We ran DFT (PBEsol) on vanadium incorporated on the molybdenum sublattice in orthorhombic W2MoAl (space group Ama2, #40) (1/8 substitution) and found that its ΔE_sub is -0.13 eV.
We ran DFT-LDA on tellurium incorporated on the antimony sublattice (site 2 of 2) in monoclinic GaAl3P2Sb2 (space group Cm, #8) (1/12 substitution) and found that its calculated largest eigenvalue gap in the neighborhood of the Fermi level is 0.491 eV and its calculated energy separation between the highest filled and lowest empty states is 0.000 eV.
When a two-dimensional structure of HfVS2TeSe is calculated with rVV10 (remark: doubtful: it includes the strain energy of another functional's geometry), the ΔE_mix vs. isostructural 2D HfVS2Te2 and 2D HfVS2Se2 is 0.315 meV/atom.
We ran DFT (PBEsol) on tetragonal V5RhPt4 (space group P4/mmm, #123) (remark: without LO-TO splitting) and found that its maximum zone-center phonon frequency (no LO-TO splitting) is 312 1/cm.
When cubic ZrV4W (space group F-43m, #216) is calculated with HSE06 hybrid DFT, the average DOS within approximately ±0.4 eV of the Fermi level is 0.918 states/eV per atom.
When the (100) surface of KTlS (space group P21/m) (16.7 Å film) is calculated with HSE06 hybrid DFT, the calculated minimum direct band gap is 2.360 eV.
When tin incorporated on the aluminum sublattice (next to 2 Co and 6 Fe) in orthorhombic FeCoAl2 (space group Pmma, #51) (1/16 substitution) is calculated with DFT (PBEsol), the average DOS within approximately ±0.4 eV of the Fermi level is 0.751 states/eV per atom, the spin polarization near the Fermi level is -29.11 %, the total magnetic moment per cell is 2.826 μ_B and the largest single-site spin moment (m_max) is 0.633 μ_B.
We ran optPBE-vdW on Ce substituting for Y (site 1 of 2) in cubic Y2O3 (space group Ia-3) (1 in 16) and found that its total magnetic moment per cell is 1 μ_B and its largest single-site spin moment (m_max) is 0.911 μ_B.
When the (11-20) hexagonal Mg4Pt2InAl surface (space group P-6m2, #187) (9.0 Å slab) is calculated with r2SCAN meta-GGA, the work function is 4.21 eV.
We ran r2SCAN meta-GGA on trigonal In6NP4As (space group P3m1, #156) and found that its lattice constant a is 4.097 Å and its unit-cell edge length c is 20.15 Å.
We ran DFT (PBEsol) on a neutral nickel-on-aluminum antisite (8-fold site) in tetragonal Ru2NiCuAl2 (space group P4mm, #99) (24-atom supercell) and found that its average DOS within approximately ±0.4 eV of the Fermi level is 0.904 states/eV per atom.
We ran DFT-LDA on the (11-20) trigonal ScPbIO6 surface (space group P312, #149) (8.1 Å slab) and found that its electron affinity is 5.50 eV.
We ran r2SCAN meta-GGA on the (010) monoclinic Bi2InS4I surface (space group C2/m, #12) (7.9 Å slab) and found that its E_surf is 0.25 J/m².
We ran r2SCAN meta-GGA on calcium incorporated on the lanthanum sublattice (8-fold site) in orthorhombic LaTaN2O (space group Pmc21, #26) (1/8 substitution) and found that its lattice constant a is 8.118 Å, its length of lattice vector b is 5.708 Å, its unit-cell edge length c is 5.702 Å, its ⟨d⟩ from the doped site to its 8 NNs is 2.711 Å and its change in cell volume per atom is -0.856 %.
When the (110) tetragonal ScTiO surface (space group P4/nmm, #129) (4.4 Å slab) is calculated with SevenNet-l3i5 (machine-learned potential), the E_surf is 0.65 J/m².
We ran DFT (PBEsol) on magnesium incorporated on the silver sublattice in tetragonal Au5Ag (space group P4/mmm, #123) (1/4 substitution) and found that its ΔE_sub is -1.29 eV.